formula & symmetry & theory & result \\
\hline
Sr5Zn2Bi5 & C2/m & r2SCAN+rVV10 & Fermi-level density of states 0.28 per eV per atom \\
FrAm(SO4)2 & P-1, triclinic & r²SCAN & modulus of the Am atomic spin moment with SO coupling 5.28 μ_B; net spin moment with SOC 5.85 μB per formula unit \\
CaCd4 & Immm, orthorhombic & r²SCAN & reflectance at a wavelength of 450 nm 62 %; reflectance at a wavelength of 550 nm 65 %; reflectance at a wavelength of 633 nm 66 %; reflectance at a wavelength of 650 nm 67 % \\
Cs2LiVCl6 & P-3m1, trigonal & r2SCAN+U+rVV10 shifted to the HSE06 gap & ordinary refractive index at 589 nm 1.77; refractive index n in the crystallographic c direction at λ = 589 nm 1.79 \\